Computed values

With GGA-PBEsol, we obtain for antifluorite Li<sub>2</sub>S (space group Fm-3m) a largest normal-mode wavenumber at the simulation cell's Brillouin-zone center of 509.2 cm^-1.